First-principles data

Compound	Symmetry	System	Functional	Result
Al6P5As	P-4m2	-1.6% uniaxial strain along [001]	SOGGA11	energy relative to the unstrained structure 1.133 meV atom⁻¹; uniaxial stress σ (positive in tension) -1.049 GPa
RbTaSCl4	C2	-	PBEsol	formation energy per atom -1.5 eV atom⁻¹